Relaxed structures from a DFT study of interstitial Cr in Zn4SeS3 (P-43m)

They can include metastable forms and reference structures, such as a clean host or a free molecule. Learned potentials proposed many of the starting structures, and made any amorphous part.

A periodic cell (CrS18Se6Zn24, charge +2, net moment 4 μB), relaxed in HSE06 with forces of up to 0.17 eV/Å left:
49
Lattice="-5.4591 -5.4591 5.4591 -5.4591 5.4591 5.4591 -5.4591 0 -10.9182" pbc="T T T"
S -8.164 -0.007 -8.197
Zn -6.879 1.374 -6.836
S -8.184 -2.758 -5.458
Se -5.463 0.006 -5.45
S -8.186 2.791 -5.459
Zn -9.499 1.373 -4.088
Zn -6.846 -1.386 -4.031
Zn -9.643 -3.853 -3.895
S -10.817 2.83 -2.826
S -5.462 -2.71 -2.72
S -13.671 0.025 -2.655
S -8.213 -0.002 -2.724
S -2.681 -0.015 -2.702
S -11.012 -2.63 -2.633
S -5.373 2.61 -2.62
Zn -12.193 1.608 -1.57
Zn -6.832 -4.022 -1.384
Zn -9.524 -1.367 -1.359
Zn -4.042 -1.398 -1.396
Zn -9.493 4.112 -1.388
Zn -6.883 1.343 -1.341
S -8.215 -2.731 -0.004
Se -16.25 0.023 -0.022
Cr -13.647 -0.011 -0.004
Se -11.046 0.03 0.019
Se -5.455 -0.042 0.002
S -8.232 2.718 -0.02
Zn -4.03 1.347 1.342
Zn -9.465 -4.109 1.406
Zn -6.878 -1.397 1.391
Zn -1.392 -1.371 1.36
Zn -9.546 1.435 1.435
Zn -6.897 4.064 1.353
Zn -12.164 -1.583 1.592
S -5.546 2.613 2.616
S -5.456 -2.704 2.715
S -13.623 0.029 2.651
S -8.23 -0.016 2.705
Zn -4.212 3.871 3.868
Zn -6.826 -4.02 4.024
Zn -4.068 -1.391 4.032
Zn -9.483 -1.395 4.103
Zn -6.91 1.354 4.054
Se -5.455 0 5.445
S -8.145 -2.737 5.473
Se -10.916 0.003 5.461
S -8.164 2.733 5.461
Zn -6.881 -1.351 6.848
Zn -9.544 1.44 6.844

A periodic cell (CrS18Se6Zn24, charge +1, net moment 5 μB), relaxed in HSE06:
49
Lattice="-5.4591 -5.4591 5.4591 -5.4591 5.4591 5.4591 -5.4591 0 -10.9182" pbc="T T T"
S -8.138 -0.029 -8.163
Zn -9.479 -1.412 -6.84
Zn -6.82 1.385 -6.841
Zn -9.473 4.044 -6.725
Se -10.871 0.004 -5.459
Se -5.429 -0.01 -5.455
Se -10.899 -5.454 -5.436
S -8.163 -2.726 -5.432
S -8.135 2.7 -5.428
Zn -9.482 -4.068 -4.051
Zn -6.83 -1.381 -4.052
Zn -12.162 -1.42 -4.043
Zn -9.479 1.386 -4.033
Zn -12.276 4.045 -4.043
S -10.865 -2.757 -2.697
S -13.572 0.04 -2.678
S -8.16 -0.009 -2.714
S -2.723 -0.011 -2.732
S -10.871 2.73 -2.726
S -5.445 2.707 -2.731
Zn -6.912 -3.979 -1.474
Zn -9.49 -1.388 -1.384
Zn -4.047 -1.407 -1.398
Zn -6.839 1.392 -1.394
Zn -9.49 4.068 -1.391
Zn -12.222 1.473 -1.323
S -8.175 -2.729 0.013
Se -10.89 -0.01 0.015
Se -5.447 -0.021 -0.007
S -8.177 2.711 -0.009
Zn -9.506 -4.068 1.393
Zn -12.281 -1.399 1.412
Zn -6.838 -1.406 1.394
Zn -4.029 1.268 1.417
Zn -9.502 1.393 1.399
Zn -6.911 4.045 1.391
S -5.433 -2.712 2.737
S -13.62 -0.012 2.727
S -8.169 -0.01 2.722
S -10.89 2.733 2.718
S -5.475 2.677 2.781
Zn -6.776 -4.129 3.987
Zn -9.507 -1.414 3.991
Zn -6.909 1.329 4.128
S -8.114 -2.781 5.425
Se -10.95 0.049 5.406
S -8.163 2.745 5.465
Cr -9.482 -1.411 6.881
Zn -9.496 1.469 6.863

A periodic cell (CrS18Se6Zn24, net moment 4 μB), relaxed in HSE06 with forces of up to 0.10 eV/Å left:
49
Lattice="-5.4591 -5.4591 5.4591 -5.4591 5.4591 5.4591 -5.4591 0 -10.9182" pbc="T T T"
Zn -6.825 -1.377 -9.521
Zn -6.835 1.382 -6.904
S -8.353 -2.9 -5.818
Se -5.559 -0.067 -5.471
S -8.172 2.735 -5.528
Zn -7.146 -1.674 -4.335
Zn -9.538 1.454 -4.164
Zn -9.493 -4.047 -4.124
Zn -4.15 1.324 -4.088
S -10.924 -2.747 -2.799
S -10.902 2.743 -2.776
S -2.74 0.024 -2.736
S -8.378 0.278 -2.533
Cr -6.776 -1.338 -1.998
Zn -12.282 1.316 -1.563
Zn -9.623 -1.391 -1.435
Zn -9.556 4.081 -1.409
Zn -3.895 -1.41 -1.32
Zn -6.878 1.579 -1.35
S -8.24 -2.762 -0.057
Se -10.974 0.007 0
Se -5.469 0.01 -0.032
S -8.216 2.817 0.056
Zn -6.9 -1.433 1.342
Zn -9.484 1.36 1.335
Zn -12.352 -1.412 1.379
Zn -4.044 1.444 1.371
Zn -6.858 4.065 1.458
S -5.497 -2.766 2.606
S -10.917 -2.713 2.692
S -13.679 -0.019 2.687
S -8.168 -0.035 2.687
S -2.737 0.025 2.662
S -5.463 2.699 2.727
S -10.628 2.506 2.983
Zn -4.131 -1.383 3.878
Zn -6.836 -4.06 4.017
Zn -9.521 -1.391 4.017
Zn -12.333 1.29 4.05
Zn -6.858 1.359 4.041
S -8.191 -2.749 5.387
Se -5.428 -0.032 5.406
Se -10.931 -0.068 5.468
S -8.1 2.688 5.518
Zn -6.847 -1.443 6.77
Zn -9.511 1.354 6.806
S -8.183 -0.083 8.091
Zn -9.519 -1.399 9.479
Se -10.916 -0.005 10.879

A periodic cell (CrS18Se6Zn24, charge -1, net moment 5 μB), relaxed in HSE06:
49
Lattice="-5.4591 -5.4591 5.4591 -5.4591 5.4591 5.4591 -5.4591 0 -10.9182" pbc="T T T"
Zn -6.824 -1.356 -9.545
Zn -6.943 1.528 -6.934
Zn -9.566 -1.331 -6.773
Se -5.506 0.074 -5.473
S -8.185 -2.633 -5.377
Se -11.034 -0.087 -5.314
S -8.124 2.664 -5.211
Zn -9.539 -4.042 -4.05
Zn -6.854 -1.306 -4.006
Zn -9.596 1.352 -4.008
Zn -12.555 -1.582 -3.751
S -2.719 0.029 -2.758
S -13.494 0.445 -2.788
S -10.784 -2.721 -2.653
S -5.471 -2.695 -2.72
S -8.208 0.024 -2.655
S -10.795 2.891 -2.737
S -5.419 2.716 -2.638
Zn -4.044 -1.361 -1.448
Zn -6.884 1.423 -1.357
Zn -12.219 1.731 -1.389
Zn -6.82 -4.011 -1.33
Zn -9.502 -1.365 -1.315
Zn -9.479 4.183 -1.345
Cr -13.872 -0.507 -0.599
Se -16.329 -0.005 -0.036
Se -10.991 0.047 0.009
Se -5.499 -0.049 -0.034
S -8.225 2.753 0.006
S -8.186 -2.711 0.061
Zn -4.047 1.326 1.304
Zn -9.542 -4.053 1.407
Zn -9.553 1.424 1.412
Zn -6.878 4.074 1.394
Zn -6.896 -1.348 1.452
Zn -12.247 -1.407 1.569
S -5.691 2.528 2.614
S -2.752 -0.055 2.734
S -8.255 0.019 2.749
S -5.486 -2.636 2.762
S -13.594 0.074 2.779
Zn -3.523 3.137 3.157
Zn -6.799 -4.071 4.039
Zn -9.507 -1.383 4.118
Zn -6.9 1.321 4.163
S -8.176 -2.776 5.368
S -8.187 2.814 5.411
Se -10.879 0.04 5.529
Zn -9.534 1.593 6.866

A periodic cell (CrS18Se6Zn24, charge +4, net moment 2 μB), relaxed in HSE06 with forces of up to 0.19 eV/Å left:
49
Lattice="-5.4591 -5.4591 5.4591 -5.4591 5.4591 5.4591 -5.4591 0 -10.9182" pbc="T T T"
Zn -6.939 1.405 -6.886
Se -5.446 0.079 -5.514
S -8.233 2.725 -5.495
S -8.096 -2.816 -5.356
Se -10.926 -0.024 -5.434
Zn -9.821 -4.039 -4.068
Zn -6.879 -1.115 -4.06
Zn -9.535 1.403 -4.117
S -2.707 0.02 -2.77
S -10.919 2.741 -2.79
S -11.014 -2.668 -2.706
S -8.245 0.073 -2.693
S -5.454 2.72 -2.714
Zn -12.351 1.376 -1.668
Zn -9.388 -1.554 -1.578
Zn -6.823 1.403 -1.394
Zn -3.77 -1.147 -1.155
Zn -9.76 3.795 -1.161
Zn -6.891 -4.043 -1.135
S -8.265 -2.68 0.049
Se -5.491 -0.015 -0.007
Se -10.97 0.062 0.034
S -8.129 2.75 -0.001
Zn -9.536 -4.066 1.446
Zn -12.324 -1.634 1.376
Zn -6.859 -1.396 1.407
Zn -1.421 -1.388 1.363
Cr -12.311 1.376 1.363
Zn -9.264 1.381 1.415
Zn -4.087 1.438 1.359
Zn -6.809 4.075 1.443
S -13.577 0.123 2.618
S -11.05 2.639 2.611
S -5.483 -2.762 2.684
S -2.721 0.021 2.665
S -5.457 2.719 2.723
S -8.15 -0.022 2.768
Zn -4.327 -1.14 3.747
Zn -6.882 -4.017 4.047
Zn -4.09 4.058 4.022
Zn -9.517 -1.393 4.051
Zn -6.815 1.408 4.061
S -8.226 -2.734 5.421
Se -5.504 5.44 5.397
Se -10.9 -0.022 5.465
S -8.162 2.69 5.456
Zn -6.943 -1.4 6.791
Zn -9.534 1.414 6.826
S -8.245 -0.024 8.136

A periodic cell (CrS18Se6Zn24, charge -2, net moment 4 μB), relaxed in HSE06:
49
Lattice="-5.4591 -5.4591 5.4591 -5.4591 5.4591 5.4591 -5.4591 0 -10.9182" pbc="T T T"
Zn -6.784 1.157 -6.948
S -8.338 2.3 -5.736
Se -5.355 -0.214 -5.603
S -8.239 -2.684 -5.515
Zn -9.811 -3.858 -4.163
Zn -4.066 1.233 -4.192
Zn -6.867 -1.321 -4.148
Zn -9.603 1.334 -4.051
Zn -7.385 3.294 -3.817
S -11.005 2.765 -2.86
S -2.715 -0.059 -2.775
S -5.326 2.586 -2.822
S -11.158 -2.629 -2.74
S -8.226 -0.08 -2.747
S -8.625 -4.787 -2.388
Zn -8.934 3.757 -2.052
Zn -9.509 -1.567 -1.483
Zn -12.325 1.465 -1.53
Zn -6.923 1.465 -1.495
Zn -4.084 -1.397 -1.444
Zn -6.846 -3.883 -1.258
Zn -14.041 -0.821 -0.411
Se -10.731 0.126 -0.209
Se -5.508 -0.002 -0.073
Se -0.042 -0.003 -0.077
S -8.131 2.771 0.015
S -8.209 -2.639 0.124
Cr -12.549 0.491 1.341
Zn -9.437 1.446 1.334
Zn -6.873 -1.297 1.439
Zn -4.178 1.419 1.404
Zn -6.778 3.973 1.446
S -2.792 -0.073 2.589
S -5.521 -2.717 2.703
S -8.226 0.04 2.747
S -10.954 2.713 2.659
S -5.409 2.757 2.781
Zn -6.924 -4.068 4.018
Zn -9.572 -1.424 3.974
Zn -4.116 -1.352 4.003
Zn -6.814 1.442 3.999
S -8.282 -2.751 5.415
Se -5.582 -0.073 5.447
Se -10.956 -0.018 5.415
S -8.259 2.684 5.386
Zn -6.92 4.036 6.719
Zn -7.09 -1.345 6.848
Zn -9.583 1.398 6.842
S -8.296 0.05 8.223

A periodic cell (CrS18Se6Zn24, charge -4, net moment 4 μB), relaxed in HSE06:
49
Lattice="-5.4591 -5.4591 5.4591 -5.4591 5.4591 5.4591 -5.4591 0 -10.9182" pbc="T T T"
Zn -6.842 1.429 -6.904
S -8.858 -3.392 -6.372
Se -5.262 0.224 -5.523
S -8.247 2.654 -5.543
Se -10.924 -0.005 -5.392
Zn -6.589 -1.478 -4.328
Zn -9.436 -3.972 -4.197
Zn -9.505 1.437 -3.977
Zn -12.318 4.006 -3.91
S -8.019 0.115 -2.851
S -11.03 -2.774 -2.843
S -2.719 0.029 -2.66
Zn -8.583 -2.185 -2.612
S -10.939 2.689 -2.633
Zn -6.885 1.45 -1.404
Zn -9.507 4.031 -1.374
Zn -3.916 -1.343 -1.171
Zn -7.178 -3.724 -1.04
Zn -12.079 2.244 -0.573
Se -10.933 0.047 -0.061
Se -5.491 0.049 0.045
S -8.172 2.716 0.042
S -8.507 -2.347 0.24
Zn -12.256 -1.486 1.227
Zn -9.506 1.334 1.4
Zn -4.085 1.429 1.445
Zn -6.902 4.062 1.449
Zn -9.469 -3.944 1.532
Zn -6.995 -1.252 1.453
Cr -12.274 1.525 2.028
S -13.79 -0.341 2.471
S -5.661 -2.65 2.633
S -10.942 -2.674 2.79
S -2.782 0.003 2.758
S -5.541 2.696 2.776
S -10.493 2.93 2.752
S -8.22 0.08 2.9
Zn -4.181 -1.38 4.02
Zn -6.822 -4.047 4.079
Zn -9.65 -1.296 4.128
Zn -6.886 1.437 4.215
S -8.299 -2.765 5.382
Se -11.059 0.091 5.534
Se -5.587 5.353 5.493
S -8.216 2.673 5.675
Zn -6.947 -1.497 6.805
Zn -9.582 1.316 7.075
S -8.226 -0.194 8.105
Zn -9.55 -1.379 9.511

A periodic cell (CrS18Se6Zn24, charge +6), relaxed in HSE06 with forces of up to 0.14 eV/Å left:
49
Lattice="-5.4591 -5.4591 5.4591 -5.4591 5.4591 5.4591 -5.4591 0 -10.9182" pbc="T T T"
Zn -6.96 1.391 -6.864
Se -5.431 0.083 -5.494
S -8.254 2.731 -5.49
Se -10.91 -0.048 -5.418
S -8.044 -2.87 -5.304
Zn -9.547 1.392 -4.114
Zn -9.919 -4 -4.034
Zn -6.887 -1.036 -4.035
Zn -4.069 1.383 -3.96
S -10.899 2.756 -2.772
S -11.039 -2.64 -2.654
S -2.689 0.02 -2.747
S -8.253 0.091 -2.656
S -5.438 2.73 -2.668
Zn -12.377 1.396 -1.785
Zn -9.335 -1.597 -1.616
Zn -6.799 1.394 -1.355
Zn -3.695 -1.1 -1.078
Zn -9.816 3.738 -1.072
Zn -6.894 -3.999 -1
Se -5.481 -0.037 0.007
S -8.116 2.766 0.013
S -8.303 -2.648 0.092
Se -11.021 0.114 0.099
Zn -12.33 -1.754 1.406
Zn -6.842 -1.393 1.435
Zn -1.42 -1.37 1.386
Cr -12.298 1.383 1.379
Zn -4.083 1.433 1.372
Zn -9.135 1.4 1.462
Zn -6.791 4.085 1.48
S -13.503 0.177 2.582
S -11.083 2.587 2.595
S -5.481 -2.766 2.699
S -2.715 0.023 2.682
S -5.452 2.707 2.735
S -8.136 -0.033 2.812
Zn -4.372 -1.094 3.701
Zn -4.11 4.05 4.026
Zn -6.87 -4.006 4.064
Zn -9.486 -1.404 4.089
Zn -6.79 1.417 4.1
S -8.215 -2.749 5.443
Se -5.478 5.445 5.421
Se -10.89 -0.023 5.465
S -8.135 2.692 5.486
Zn -6.955 -1.394 6.79
Zn -9.539 1.447 6.827
S -8.279 -0.033 8.142

A periodic cell (CrS18Se6Zn24, charge +6), relaxed in HSE06:
49
Lattice="-5.4591 -5.4591 5.4591 -5.4591 5.4591 5.4591 -5.4591 0 -10.9182" pbc="T T T"
Zn -6.858 -1.386 -9.512
Zn -6.914 1.424 -6.856
Se -5.422 0.087 -5.498
S -8.238 2.711 -5.473
Se -10.905 -0.015 -5.432
S -8.099 -2.806 -5.34
Zn -6.863 -1.115 -4.054
Zn -9.529 1.413 -4.062
Zn -9.799 -4.013 -4.048
S -2.693 0.017 -2.757
S -10.923 2.736 -2.756
S -11.007 -2.642 -2.705
S -8.227 0.07 -2.674
S -5.454 2.717 -2.696
Zn -9.377 -1.542 -1.567
Zn -12.368 1.383 -1.641
Zn -6.837 1.422 -1.381
Zn -6.9 -4.018 -1.11
Zn -3.757 -1.139 -1.142
Zn -9.763 3.784 -1.125
Se -5.473 0.006 0.014
S -8.137 2.734 0.03
S -8.253 -2.648 0.071
Se -10.975 0.047 0.052
Zn -12.334 -1.62 1.403
Zn -6.855 -1.385 1.441
Cr -12.303 1.376 1.386
Zn -9.29 1.387 1.447
Zn -4.045 1.447 1.408
Zn -9.52 -4.046 1.464
Zn -6.842 4.046 1.458
S -13.577 0.127 2.645
S -5.471 -2.754 2.69
S -2.703 0.031 2.694
S -11.043 2.644 2.654
S -5.445 2.702 2.749
S -8.154 -0.022 2.795
Zn -4.294 -1.162 3.76
Zn -6.852 -4.027 4.046
Zn -9.523 -1.408 4.054
Zn -6.868 1.412 4.088
Zn -4.077 4.062 4.075
S -8.197 -2.741 5.417
Se -5.497 5.443 5.427
Se -10.905 -0.043 5.479
S -8.156 2.707 5.494
Zn -6.967 -1.409 6.824
Zn -9.535 1.418 6.835
S -8.261 -0.03 8.145

A periodic cell (CrS18Se6Zn24, charge -3, net moment 5 μB), relaxed in HSE06 with forces of up to 0.11 eV/Å left:
49
Lattice="-5.4591 -5.4591 5.4591 -5.4591 5.4591 5.4591 -5.4591 0 -10.9182" pbc="T T T"
Zn -6.79 1.14 -6.951
S -8.447 2.159 -5.782
Se -5.382 -0.214 -5.579
S -8.259 -2.676 -5.472
Zn -4.033 1.246 -4.236
Zn -9.794 -3.917 -4.141
Zn -6.881 -1.31 -4.111
Zn -9.658 1.274 -4.022
Zn -7.435 3.176 -3.925
S -5.401 -2.618 -2.773
S -2.662 -0.001 -2.795
S -11.033 2.718 -2.801
S -11.164 -2.621 -2.717
S -8.257 -0.094 -2.709
S -8.748 -4.824 -2.291
Zn -8.916 3.728 -2.122
Zn -6.945 1.513 -1.547
Zn -6.788 -3.943 -1.439
Zn -9.561 -1.531 -1.396
Zn -4.036 -1.298 -1.439
Zn -12.362 1.393 -1.407
Zn -14.024 -0.867 -0.379
Se -0.064 -0.005 -0.091
Se -5.519 0.053 -0.086
Se -10.704 0.16 -0.087
S -8.097 2.834 -0.006
S -8.143 -2.678 0.056
Zn -6.871 -1.301 1.391
Zn -4.171 1.425 1.398
Zn -9.407 1.543 1.357
Zn -6.734 4.021 1.423
Cr -12.599 0.306 1.492
S -10.777 -2.859 2.582
S -2.792 -0.091 2.568
S -5.497 -2.691 2.683
S -8.203 0.058 2.716
S -5.406 2.769 2.772
Zn -9.579 -1.4 3.926
Zn -6.899 -4.022 4.027
Zn -4.099 -1.347 4.024
Zn -6.807 1.446 3.991
S -8.299 -2.729 5.398
Se -5.625 -0.102 5.449
Se -10.916 0.018 5.382
S -8.24 2.718 5.36
Zn -6.884 4.017 6.738
Zn -9.551 1.428 6.812
Zn -7.121 -1.349 6.876
S -8.324 0.068 8.214

A periodic cell (CrS18Se6Zn24, charge +6, net moment 4 μB), relaxed in HSE06:
49
Lattice="-5.4591 -5.4591 5.4591 -5.4591 5.4591 5.4591 -5.4591 0 -10.9182" pbc="T T T"
S -8.132 -0.034 -8.092
Zn -9.519 -1.452 -6.847
Zn -6.908 1.484 -6.814
S -8.183 -2.91 -5.459
Se -5.481 -0.024 -5.489
S -8.187 2.954 -5.457
Se -10.89 -0.03 -5.421
Zn -6.845 -1.454 -4.063
Zn -9.473 1.489 -4.103
Zn -9.731 -3.875 -3.865
S -10.811 2.863 -2.851
S -8.247 -0.035 -2.831
S -2.641 -0.009 -2.772
S -5.427 -2.678 -2.714
S -11.027 -2.611 -2.617
S -13.689 0.042 -2.559
S -5.347 2.538 -2.579
Zn -12.095 1.591 -1.593
Zn -6.818 -4.006 -1.423
Zn -3.951 -1.416 -1.438
Zn -9.539 -1.342 -1.395
Zn -6.973 1.307 -1.415
Zn -9.465 4.115 -1.437
S -8.216 -2.708 -0.059
S -8.235 2.691 -0.057
Se -5.413 -0.056 -0.01
Cr -13.643 0.025 -0.002
Se -11.019 0.021 0.033
Se -16.278 0.052 -0.037
Zn -6.9 3.989 1.322
Zn -9.449 -4.091 1.371
Zn -7.006 -1.415 1.432
Zn -1.394 -1.337 1.38
Zn -3.975 1.317 1.442
Zn -9.542 1.447 1.439
Zn -12.068 -1.584 1.624
S -13.6 0.036 2.556
S -5.559 2.568 2.608
S -5.469 -2.643 2.671
S -8.266 -0.018 2.769
Zn -4.313 3.9 3.855
Zn -6.845 -3.986 4.005
Zn -6.927 1.374 4.076
Zn -9.484 -1.465 4.154
S -8.147 -2.772 5.519
Se -10.92 0.023 5.458
S -8.148 2.742 5.495
Zn -6.918 -1.352 6.904
Zn -9.544 1.453 6.863

A periodic cell (CrS18Se6Zn24, charge +3, net moment 3 μB), relaxed in DD-RSH-CAM:
49
Lattice="-5.4591 -5.4591 5.4591 -5.4591 5.4591 5.4591 -5.4591 0 -10.9182" pbc="T T T"
S -8.181 -0.003 -8.149
Zn -6.893 1.41 -6.824
S -8.187 -2.905 -5.46
Se -5.48 0.005 -5.473
S -8.187 2.949 -5.461
Se -10.897 0.006 -5.447
Zn -9.482 1.409 -4.096
Zn -6.824 -1.422 -4.04
Zn -9.734 -3.85 -3.86
S -10.801 2.869 -2.868
S -8.194 -0.001 -2.77
S -5.436 -2.706 -2.726
S -2.67 -0.035 -2.692
S -11.031 -2.592 -2.595
S -5.329 2.582 -2.603
S -13.691 0.039 -2.536
Zn -12.098 1.612 -1.602
Zn -6.794 -4.006 -1.395
Zn -9.479 -1.357 -1.374
Zn -4.025 -1.411 -1.38
Zn -6.868 1.325 -1.353
Zn -9.49 4.132 -1.423
S -8.234 2.727 -0.074
S -8.219 -2.757 -0.025
Se -5.458 -0.067 0
Se -16.271 0.04 -0.014
Cr -13.645 0.013 -0.004
Se -11.021 0.041 0.011
Zn -6.912 4.053 1.337
Zn -9.452 -4.144 1.402
Zn -6.892 -1.411 1.379
Zn -1.438 -1.356 1.372
Zn -4.047 1.325 1.352
Zn -9.507 1.464 1.43
Zn -12.056 -1.584 1.607
S -13.602 0.041 2.534
S -5.588 2.582 2.6
S -5.481 -2.705 2.724
S -8.248 -0.035 2.691
Zn -4.321 3.872 3.853
Zn -6.869 -3.996 4.028
Zn -4.093 -1.423 4.04
Zn -9.465 -1.406 4.121
Zn -6.924 1.315 4.055
S -8.143 -2.733 5.53
Se -10.917 -0.013 5.459
S -8.156 2.703 5.483
Zn -6.885 -1.329 6.88
Zn -9.582 1.454 6.853

A periodic cell (CrS18Se6Zn24, charge +2, net moment 4 μB), relaxed in DD-RSH-CAM:
49
Lattice="-5.4591 -5.4591 5.4591 -5.4591 5.4591 5.4591 -5.4591 0 -10.9182" pbc="T T T"
S -8.162 -0.004 -8.192
Zn -6.879 1.376 -6.83
S -8.188 -2.753 -5.461
Se -5.461 0.006 -5.451
S -8.188 2.796 -5.461
Zn -9.495 1.375 -4.089
Zn -6.844 -1.389 -4.032
Zn -9.657 -3.843 -3.89
S -10.813 2.84 -2.838
S -5.459 -2.705 -2.717
S -8.212 -0.005 -2.727
S -2.676 -0.023 -2.701
S -11.021 -2.621 -2.625
S -13.672 0.035 -2.649
S -5.363 2.606 -2.612
Zn -12.176 1.618 -1.571
Zn -6.829 -4.021 -1.386
Zn -9.519 -1.365 -1.356
Zn -4.035 -1.405 -1.394
Zn -9.492 4.117 -1.395
Zn -6.881 1.338 -1.343
S -8.217 -2.736 -0.004
Se -5.459 -0.055 -0.001
Se -16.269 0.032 -0.023
Cr -13.646 -0.002 -0.003
Se -11.024 0.03 0.019
S -8.232 2.719 -0.032
Zn -4.035 1.337 1.342
Zn -6.898 4.058 1.348
Zn -9.462 -4.116 1.41
Zn -6.881 -1.404 1.394
Zn -1.397 -1.364 1.353
Zn -9.545 1.442 1.431
Zn -12.15 -1.588 1.595
S -13.621 0.034 2.648
S -5.553 2.605 2.61
S -5.456 -2.706 2.716
S -8.242 -0.023 2.698
Zn -4.228 3.87 3.864
Zn -6.832 -4.018 4.026
Zn -4.073 -1.388 4.031
Zn -6.914 1.342 4.047
Zn -9.478 -1.401 4.111
Se -5.455 0.007 5.45
S -8.144 -2.741 5.489
Se -10.918 -0.004 5.458
S -8.157 2.722 5.461
Zn -9.547 1.437 6.843
Zn -6.884 -1.342 6.852

A periodic cell (CrS18Se6Zn24, charge +1, net moment 5 μB), relaxed in DD-RSH-CAM:
49
Lattice="-5.4591 -5.4591 5.4591 -5.4591 5.4591 5.4591 -5.4591 0 -10.9182" pbc="T T T"
S -8.135 -0.03 -8.161
Zn -9.478 -1.412 -6.838
Zn -6.817 1.383 -6.839
Zn -9.474 4.047 -6.718
Se -10.868 0.009 -5.462
Se -5.427 -0.012 -5.455
Se -10.904 -5.45 -5.434
S -8.163 -2.727 -5.431
S -8.132 2.697 -5.426
Zn -9.481 -4.07 -4.05
Zn -6.829 -1.381 -4.053
Zn -12.155 -1.418 -4.044
Zn -9.479 1.386 -4.032
Zn -12.274 4.045 -4.043
S -10.863 -2.759 -2.694
S -13.569 0.039 -2.675
S -8.161 -0.011 -2.714
S -2.725 -0.01 -2.731
S -10.871 2.73 -2.726
S -5.447 2.704 -2.732
Zn -6.91 -3.981 -1.472
Zn -9.49 -1.388 -1.381
Zn -4.048 -1.407 -1.399
Zn -6.841 1.391 -1.396
Zn -9.49 4.067 -1.392
Zn -12.223 1.471 -1.323
S -8.175 -2.729 0.014
Se -10.892 -0.01 0.015
Se -5.451 -0.022 -0.01
S -8.179 2.709 -0.01
Zn -9.507 -4.069 1.391
Zn -12.28 -1.399 1.412
Zn -6.838 -1.406 1.393
Zn -4.031 1.262 1.416
Zn -9.504 1.392 1.398
Zn -6.916 4.044 1.391
S -5.435 -2.709 2.74
S -13.62 -0.013 2.727
S -8.167 -0.009 2.719
S -10.889 2.733 2.718
S -5.473 2.675 2.785
Zn -6.779 -4.126 3.989
Zn -9.506 -1.415 3.986
Zn -6.907 1.332 4.125
S -8.112 -2.783 5.428
Se -10.953 0.053 5.404
S -8.16 2.748 5.464
Cr -9.487 -1.405 6.875
Zn -9.495 1.474 6.864

A periodic cell (CrS18Se6Zn24, charge -1, net moment 5 μB), relaxed in DD-RSH-CAM:
49
Lattice="-5.4591 -5.4591 5.4591 -5.4591 5.4591 5.4591 -5.4591 0 -10.9182" pbc="T T T"
Zn -6.946 1.538 -6.948
Zn -9.564 -1.343 -6.773
Se -5.521 0.072 -5.478
S -8.191 -2.65 -5.381
Se -11.038 -0.1 -5.309
S -8.127 2.657 -5.211
Zn -9.557 -4.044 -4.044
Zn -6.864 -1.313 -4.011
Zn -9.599 1.339 -4.01
Zn -12.557 -1.584 -3.751
S -2.725 0.028 -2.77
S -13.488 0.445 -2.795
S -10.783 2.898 -2.75
S -10.778 -2.712 -2.657
S -5.47 -2.69 -2.728
S -8.204 0.025 -2.653
S -5.407 2.707 -2.628
Zn -4.041 -1.361 -1.456
Zn -6.885 1.426 -1.352
Zn -12.199 1.74 -1.402
Zn -9.476 4.198 -1.353
Zn -6.821 -4 -1.335
Zn -9.493 -1.362 -1.311
Cr -13.86 -0.455 -0.551
Se -10.987 0.043 0.01
Se -5.492 -0.047 -0.039
S -8.232 2.766 -0.001
S -8.182 -2.706 0.07
Zn -4.038 1.329 1.31
Zn -9.549 -4.056 1.398
Zn -1.373 -1.365 1.373
Zn -9.552 1.432 1.408
Zn -6.874 4.069 1.396
Zn -6.89 -1.343 1.456
Zn -12.233 -1.428 1.576
S -5.695 2.52 2.624
S -2.752 -0.06 2.74
S -8.272 0.011 2.743
S -5.486 -2.639 2.76
S -13.579 0.075 2.767
Zn -3.552 3.166 3.206
Zn -6.802 -4.077 4.025
Zn -9.502 -1.386 4.129
Zn -6.908 1.302 4.167
S -8.167 -2.784 5.372
S -8.183 2.811 5.401
Se -10.886 0.042 5.526
Zn -9.532 1.595 6.859
Se -10.886 -0.009 10.875

A periodic cell (CrS18Se6Zn24, charge -2, net moment 4 μB), relaxed in DD-RSH-CAM:
49
Lattice="-5.4591 -5.4591 5.4591 -5.4591 5.4591 5.4591 -5.4591 0 -10.9182" pbc="T T T"
Zn -6.783 1.129 -6.958
S -8.36 2.253 -5.746
Se -5.328 -0.247 -5.633
S -8.244 -2.688 -5.527
Zn -9.812 -3.854 -4.17
Zn -6.861 -1.342 -4.166
Zn -4.069 1.217 -4.194
Zn -9.604 1.325 -4.02
Zn -7.437 3.275 -3.822
S -11.027 2.782 -2.875
S -8.219 -0.112 -2.754
S -2.716 -0.059 -2.766
S -11.173 -2.64 -2.732
S -8.605 -4.766 -2.393
Zn -8.979 3.784 -2.008
Zn -9.508 -1.598 -1.483
Zn -4.11 -1.393 -1.451
Zn -12.332 1.473 -1.544
Zn -6.958 1.51 -1.54
Zn -6.844 -3.864 -1.217
Zn -14.026 -0.854 -0.402
Se -10.703 0.153 -0.246
Se -5.531 0.028 -0.1
S -8.102 2.802 0.037
S -8.217 -2.633 0.155
Zn -9.403 1.447 1.321
Zn -6.86 -1.27 1.44
Cr -12.469 0.455 1.389
Zn -4.191 1.422 1.4
Zn -6.746 3.987 1.477
S -10.792 -2.844 2.601
S -2.804 -0.078 2.573
S -10.959 2.68 2.646
S -5.521 -2.71 2.702
S -8.215 0.056 2.758
S -5.378 2.775 2.814
Zn -6.92 -4.062 4.022
Zn -9.571 -1.42 3.959
Zn -4.12 -1.339 4.013
Zn -6.793 1.452 4.019
S -8.293 -2.752 5.408
Se -10.942 -0.014 5.416
S -8.28 2.683 5.373
Se -5.591 -0.083 5.471
Zn -6.935 4.045 6.688
Zn -7.112 -1.353 6.855
Zn -9.58 1.399 6.854
S -8.312 0.035 8.243
Se -10.944 -0.011 10.821
